Computed values

monoclinic InGaAlSbP₄ (Pm, #6) was studied in LAK (remark: doubtful: it includes the strain energy of another functional's geometry), where its formation energy equals -0.23 eV per atom.
orthorhombic gallium sulfide Ga₂S₃ (Cmc2₁, #36) was studied in r²SCAN+D3(BJ), where its formation energy equals -0.83 eV per atom. Experiment gives Ga2S3 (Cc) a formation enthalpy of -516.3 kJ/mol (298 K).
Within r2SCAN, Pb2Sn2TeS2Se (Cm) is found to have a formation energy of -0.49 eV per atom.
Within r2SCAN, monoclinic Sr₂LuAsO₆ (C2/m, #12) is found to have a formation energy of -2.86 eV per atom.
tetragonal intermetallic WAg₂Cu (P4/mmm, #123) was studied in PET-OMat-S (machine-learned potential), where its formation energy equals 0.42 eV per atom.
ZrSn2 (Fddd) was studied in PBEsol, where its formation energy equals -0.54 eV per atom.
Within LDA, tetragonal cesium thallium selenide CsTlSe (P4/nmm, #129) is found to have a formation energy of -0.85 eV per atom.
tetragonal intermetallic VCu (P4/mmm, #123) was studied in PBEsol, where its formation energy equals 0.12 eV per atom.
LuTi2Al4 (I4/mmm) was studied in HSE06, where its formation energy equals -0.46 eV per atom.
tetragonal Rb₂TiCl₄Br₂ (I4/mmm, #139) was studied in LDA, where its formation energy equals -1.96 eV per atom.
Within HSE06, In2GaAlSb3P (Cm) is found to have a formation energy of -0.26 eV per atom.
cubic intermetallic AlPtCu₄ (F4̄3m, #216) was studied in PBEsol, where its formation energy equals -0.16 eV per atom.
hexagonal calcium silver germanide CaAgGe (P6₃/mmc, #194) was studied in r²SCAN+SOC, where its formation energy equals -0.45 eV per atom.
Te2PtS6 (C2/m) was studied in r²SCAN+D3(BJ), where its formation energy equals -0.15 eV per atom.
Within PBEsol+D3(BJ), rhombohedral Sb₃GaS₃Se₃ (R3, #146) is found to have a formation energy of -0.28 eV per atom.
Within HSE06, YCuIn5 (P4/mmm) is found to have a formation energy of -0.29 eV per atom.